First-principles data

- Y5TaWO12 (C2): G0W0 with spin-orbit coupling calculated band gap 2.8 eV
- KLaCu2Sb2S6 (Pmn21): an optimally tuned hybrid with spin-orbit coupling calculated band gap 2.0 eV
- Cu2Ga2W3MoO16 (Pc): HSE06 calculated band gap 1.5 eV
- PbSi9O20 (I-4): HSE06 calculated band gap 4.5 eV
- KTlBr4 (I4mm): HSE06 calculated band gap 2.4 eV
- Al3BC (P63mc): r²SCAN calculated band gap 0.3 eV
- rubidium cyanate (Ima2): r²SCANh calculated band gap 6.0 eV
- K2YHfAu4 (P4/mmm): PBEsol calculated band gap 0.0 eV
- Ba12Sr4Ca7Mo8O45(BO3) (Cm): HSE06 calculated band gap 0.3 eV
- Ga2OSe2 (R-3m): HSE06 calculated band gap 2.8 eV
- Ni4As3P2 (P-6m2): r²SCAN calculated band gap 0.0 eV
- ScSbSe3 (R3m): HSE06 calculated band gap 1.2 eV
- HgCd2TeSe2 (Cc): r²SCAN+rVV10 calculated band gap 0.5 eV
- BiZn2Ta3O12 (P-421m): r²SCAN calculated band gap 1.8 eV
- LuWN3 (P21/m): HSE06 calculated band gap 2.8 eV
- TlBi11O6F24 (P1): G0W0 with spin-orbit coupling calculated band gap 4.7 eV
- K24Hg4BiAsTe10 (R3m): r²SCAN+rVV10 calculated band gap 1.2 eV
- Nb7C6 (R-3): PBEsol calculated band gap 0.0 eV
- Ba2Sr6YbS9 (P-31m): HSE06 calculated band gap 1.5 eV
- Pt15MoS16 (I-4): HSE06 calculated band gap 0.7 eV
- CaUO4 (R-3m): HSE06 calculated band gap 3.8 eV
- Sc4Hf4Hg3PbB12 (P3m1): r²SCAN calculated band gap 0.0 eV
- sodium hexachlorozirconate (P42/mnm): HSE06 calculated band gap 4.6 eV
- Li2HgAl2S5 (C2): HSE06 calculated band gap 3.6 eV